ωB97M-V//ωB97X-D3(BJ) predicts that gaseous Ir(MeCp)(cod) (name: (1,5-cyclooctadiene)(methylcyclopentadienyl)iridium) has a C 2p share of the orbital emptied by vertical ionization of 71 %, a Ir 5d share of the orbital emptied by vertical ionization of 20 %, a H 1s share of the orbital emptied by vertical ionization of 5 % and a root-mean-square radius of the orbital emptied by vertical ionization of 2.3 Å. ωB97M-V//ωB97X-D3(BJ) predicts that gaseous Pd(acac)2 (name: bis(acetylacetonato)palladium) has a C 2p share of the orbital emptied by vertical ionization of 41 %, a O 2p share of the orbital emptied by vertical ionization of 38 %, a Pd 4d share of the orbital emptied by vertical ionization of 17 % and a root-mean-square radius of the orbital emptied by vertical ionization of 2.3 Å.